Computed values

PBEsol gives Rb2UBr6 (Fm-3m) (+1.5% biaxial strain in the (001) plane) a crystal density of 4.558 g cm⁻³, an avg. NN distance rNN of 2.987 Å, a smallest first-neighbour distance of rubidium of 3.834 Å, a longest Rb–neighbour distance in the first coordination sphere of 3.894 Å and an out-of-plane strain ε⊥ for the (001) orientation of -1.583 %.